Relaxed structures from a DFT study of W on In's site next to a vacancy of In in In2O3 (Ia-3); on the In site with 6 O at a mean 2.18 Å and the In site with 6 O at a mean 2.19 Å

They can include metastable forms, forms that only their symmetry keeps from distorting, and reference structures, such as a clean host or a free molecule. Many lattices were held, and may come from another functional. Learned potentials proposed many of the starting structures, and made any amorphous part.

A supercell with the defect (62 In, 96 O and 1 W atoms, charge +1, net moment 1 μB), relaxed in HSE06:
159
Lattice="0 -10.157 -10.157 0 -10.157 10.157 -10.157 0 10.157" pbc="T T T"
In -2.207 -10.18 -7.618
O -0.912 -11.569 -6.418
O -1.429 -8.805 -6.063
In -2.575 -12.313 -5.087
O -1.411 -13.883 -4.122
O -3.493 -8.763 -3.96
O -1.264 -11.097 -3.653
O -0.96 -6.493 -3.746
O -3.919 -11.726 -3.588
In -2.198 -15.205 -2.554
In -2.861 -10.286 -2.476
In -2.201 -5.096 -2.534
In -0.013 -17.773 -2.208
In -5.066 -12.7 -2.191
In -0.008 -7.62 -2.209
O -3.73 -14.285 -1.392
O -6.413 -11.145 -1.404
O -1.347 -9.192 -1.419
O -4.098 -8.751 -1.353
O -0.962 -13.791 -1.342
O -0.975 -3.663 -1.342
O -1.427 -16.566 -0.979
O -1.421 -6.429 -0.975
O -3.653 -11.503 -0.838
In -0.005 -15.216 -0.017
In -2.534 -13.055 0.018
In -7.613 -12.358 0
In -5.093 -10.156 0.018
In -0.008 -10.128 -0.024
In -2.558 -7.96 -0.014
In -5.077 -5.074 0.004
In -0.004 -5.068 -0.003
In -2.529 -2.887 0.001
O -3.657 -16.578 0.983
O -1.333 -11.507 0.989
O -6.509 -8.795 0.969
O -3.663 -6.416 0.972
O -1.409 -1.346 0.951
O -0.998 -18.892 1.337
O -0.978 -8.733 1.335
O -4.123 -3.638 1.313
O -1.35 -14.269 1.424
O -4.121 -13.837 1.363
O -6.06 -11.578 1.357
O -8.812 -11.128 1.41
O -3.735 -9.178 1.431
O -6.429 -6.02 1.449
O -1.346 -4.114 1.425
In -0.029 -12.721 2.223
In -5.085 -7.614 2.2
In -2.896 -15.236 2.539
In -7.28 -10.16 2.538
In -2.195 -10.158 2.534
In -2.896 -5.073 2.542
In -5.091 -12.704 2.884
In -10.152 -7.615 2.862
In -0.055 -7.586 2.86
In -5.009 -2.501 2.869
O -3.664 -1.097 3.535
O -1.337 -16.186 3.636
O -6.419 -14.298 3.648
O -8.811 -9.164 3.645
O -9.173 -13.867 3.731
O -0.973 -11.587 3.745
O -3.724 -11.144 3.656
O -6.052 -8.746 3.733
O -4.125 -6.507 3.743
O -1.357 -6.048 3.657
O -6.422 -3.957 3.655
O -4.121 -16.7 3.764
O -3.664 -13.918 4.122
O -6.496 -11.513 4.107
O -1.386 -8.816 4.099
O -8.724 -6.4 4.095
O -3.654 -3.782 4.11
In -2.49 -17.396 5.04
In -5.072 -15.236 5.102
In -7.614 -13.051 5.075
In -2.557 -12.37 5.091
In -10.138 -10.152 5.07
In -5.079 -10.158 5.072
In -0.045 -10.189 5.105
In -7.611 -7.948 5.068
In -2.546 -7.267 5.08
In -10.153 -5.079 5.082
In -0.008 -5.08 5.083
In -5.074 -5.048 5.084
In -7.647 -2.879 5.098
O -3.644 -8.816 6.043
O -6.499 -6.398 6.04
O -6.501 -16.504 6.052
O -1.436 -13.907 6.052
O -8.691 -11.497 6.062
O -6.037 -13.796 6.426
O -4.109 -11.569 6.424
O -9.168 -8.72 6.416
O -0.978 -6.496 6.418
O -6.085 -3.632 6.407
O -3.733 -16.293 6.519
O -8.811 -14.262 6.496
O -1.355 -11.156 6.516
O -6.409 -9.175 6.497
O -3.743 -6.044 6.508
O -8.831 -4.107 6.509
O -6.524 -19.18 6.625
In -5.148 -17.795 7.323
In -10.154 -12.681 7.258
In -0.005 -12.704 7.288
In -5.077 -7.61 7.262
In -7.279 -15.207 7.63
In -2.889 -10.152 7.617
In -7.949 -10.149 7.603
In -7.279 -5.077 7.617
In -5.066 -12.696 7.958
O -8.821 -16.188 8.732
O -3.736 -14.271 8.72
O -1.358 -9.182 8.726
O -8.825 -6.044 8.731
O -6.067 -16.627 8.843
O -9.172 -11.562 8.846
O -6.409 -11.114 8.751
O -4.125 -8.732 8.821
O -6.067 -6.534 8.825
O -9.178 -1.415 8.798
O -8.765 -18.951 9.173
O -6.496 -13.87 9.201
O -3.658 -11.505 9.193
O -8.726 -8.804 9.178
O -6.496 -3.757 9.187
In -7.602 -12.329 10.133
In -5.054 -10.17 10.146
In -0.004 -10.158 10.15
In -2.539 -7.948 10.147
In -7.649 -7.271 10.144
In -7.635 -17.418 10.16
In -5.078 -5.095 10.15
O -8.722 -3.749 11.133
O -8.748 -13.793 11.151
O -6.664 -9.009 11.203
O -9.191 -16.609 11.496
O -9.192 -6.502 11.499
O -6.116 -11.461 11.585
O -8.675 -10.935 11.614
O -3.796 -9.161 11.576
O -6.426 -6.143 11.566
In -5.055 -7.614 12.372
In -10.15 -2.544 12.359
In -7.952 -15.197 12.701
W -7.325 -10.09 12.725
In -7.958 -5.114 12.701
O -8.826 -9.384 13.596
O -6.412 -8.675 13.649
O -9.196 -13.813 13.901
O -6.913 -11.334 13.937
O -8.761 -6.534 14.262
In -7.591 -7.939 15.342
O -8.723 -11.496 16.191
O -9.25 -8.755 16.505
In -7.937 -10.152 17.779
